PtSbSr (space group #187), neutral antimony vacancy (VSb), 24-atom simulation cell
functional: PBEsol
electronic density of states near the Fermi level (within about 0.4 eV): 0.518 states/eV per atom

As2CdCu5S6Se2 (space group #1), close dopant pair
functional: HSE06
electronic density of states near the Fermi level (within about 0.4 eV): 0.179 states/eV per atom

rutile O2Ru, zirconium incorporated on the ruthenium sublattice (ZrRu), dopant: Zr, 12.5%
functional: PBEsol
electronic density of states near the Fermi level (within about 0.4 eV): 0.639 states/eV per atom

ordered Hf1.5Zr0.5CN (space group #12)
functional: MGGAC
electronic density of states near the Fermi level (within about 0.4 eV): 0.214 states/eV per atom

Ge2NbSb2V (space group #99), neutral niobium vacancy (Vac_{Nb}), 24-atom simulation cell
functional: PBEsol
electronic density of states near the Fermi level (within about 0.4 eV): 0.408 states/eV per atom

Nb2Si2Ti (space group #127), germanium incorporated on the silicon sublattice (GeSi), 1 out of 12
functional: r2SCAN-L
electronic density of states near the Fermi level (within about 0.4 eV): 0.372 states/eV per atom

CaCu4Al8 (space group C2/m), Sn substituting for Al (14-fold site), 1 in 16
functional: r2SCAN
electronic density of states near the Fermi level (within about 0.4 eV): 0.235 states/eV per atom

Hf4N7TiZr2 (space group #160)
functional: WC
electronic density of states near the Fermi level (within about 0.4 eV): 0.331 states/eV per atom

Al2CuGaHf3Rh2 (space group #8)
functional: M06-SX
electronic density of states near the Fermi level (within about 0.4 eV): 0.199 states/eV per atom

Pd3Sc2Zr (space group #123)
functional: PBEsol
electronic density of states near the Fermi level (within about 0.4 eV): 0.840 states/eV per atom

AuSb2Sn3 (space group #139), indium incorporated on the tin sublattice (InSn) (next to 4 Au and 2 Sb), 1 out of 15
functional: optB88-vdW
electronic density of states near the Fermi level (within about 0.4 eV): 0.476 states/eV per atom

BaCo2Ga9 (space group P6/mmm), neutral Ga-on-Co antisite, 24-atom cell
functional: HSE06
electronic density of states near the Fermi level (within about 0.4 eV): 0.278 states/eV per atom

Ga3V5 (space group #119), neutral vanadium vacancy (Vac_{V}) (next to 6 Ga and 6 V), 32-atom simulation cell
functional: HSEsol
electronic density of states near the Fermi level (within about 0.4 eV): 0.465 states/eV per atom

MoCu2Al6 (space group P-3m1)
functional: r2SCAN-L
electronic density of states near the Fermi level (within about 0.4 eV): 0.409 states/eV per atom

Ga2LaSc2 (space group #139)
functional: r2SCAN+rVV10+SOC
electronic density of states near the Fermi level (within about 0.4 eV): 0.876 states/eV per atom

Mn4NbW (space group #216)
functional: LDA
electronic density of states near the Fermi level (within about 0.4 eV): 1.422 states/eV per atom
largest single-site spin moment (m_max): 0.000 μB

HfZrTaSe6, sheet
functional: r2SCAN-L
electronic density of states near the Fermi level (within about 0.4 eV): 0.401 states/eV per atom

CoSe2Ti3Zr3 (space group #189), chlorine incorporated on the selenium sublattice (ClSe), dopant: Cl, 25%
functional: mBEEF
electronic density of states near the Fermi level (within about 0.4 eV): 0.737 states/eV per atom

Cu4Sc3Si4 (space group #12), neutral silicon vacancy (VSi) (3-fold site), 33-atom simulation cell
functional: LDA
electronic density of states near the Fermi level (within about 0.4 eV): 0.368 states/eV per atom

La2Pd2Bi (space group P4/mbm), neutral La vacancy, 30-atom cell
functional: HISS
electronic density of states near the Fermi level (within about 0.4 eV): 0.463 states/eV per atom

AuMg3Zn8 (space group #160), gallium incorporated on the zinc sublattice (GaZn) (site 2 of 4), dopant: Ga, 12.5%
functional: HSE06
electronic density of states near the Fermi level (within about 0.4 eV): 0.211 states/eV per atom

Nb3Pd2 (space group I4/mmm), neutral B interstitial, 25-atom cell
functional: r2SCAN
electronic density of states near the Fermi level (within about 0.4 eV): 0.680 states/eV per atom

BaInZn (space group #12)
functional: optB88-vdW
electronic density of states near the Fermi level (within about 0.4 eV): 0.689 states/eV per atom

Mo2V (space group #63)
functional: r2SCAN+SOC
electronic density of states near the Fermi level (within about 0.4 eV): 0.570 states/eV per atom

L21 AlCu2Ti, indium incorporated on the aluminum sublattice (InAl), 1 out of 8
functional: PBEsol
electronic density of states near the Fermi level (within about 0.4 eV): 0.475 states/eV per atom

TiAl3-type InPd3, lutetium incorporated on the palladium sublattice (LuPd) (site 1 of 2), dopant: Lu, 16.7%
functional: HSE06
electronic density of states near the Fermi level (within about 0.4 eV): 0.311 states/eV per atom

AuInSn (space group #186), zinc incorporated on the gold sublattice (ZnAu), 1 out of 8
functional: PBEsol
electronic density of states near the Fermi level (within about 0.4 eV): 0.396 states/eV per atom

Mg7P2Sc7Se12 (space group #146), close dopant pair
functional: HSE06
electronic density of states near the Fermi level (within about 0.4 eV): 0.394 states/eV per atom

As2CoLa (space group #139), neutral cobalt vacancy (VCo), 32-atom simulation cell
functional: HSE06
remark: doubtful: the run may have ended in a false, metastable or unconverged electronic or spin state
electronic density of states near the Fermi level (within about 0.4 eV): 0.281 states/eV per atom
spin polarisation in the vicinity of the Fermi level: 16.21 %
total spin magnetic moment of the cell: 12.62 μB
largest single-site spin moment (m_max): 1.806 μB

MnNi5P (space group #123)
functional: LDA
electronic density of states near the Fermi level (within about 0.4 eV): 0.625 states/eV per atom
spin polarisation in the vicinity of the Fermi level: 38.28 %
largest single-site spin moment (m_max): 3.228 μB

ordered HfTa0.5Nb1.5C3 (space group #164), neutral niobium vacancy (VNb) (site 1 of 2), 36-atom simulation cell
functional: HSEsol
electronic density of states near the Fermi level (within about 0.4 eV): 0.216 states/eV per atom

C2Ti3Zn (space group #194)
functional: SOGGA
electronic density of states near the Fermi level (within about 0.4 eV): 0.522 states/eV per atom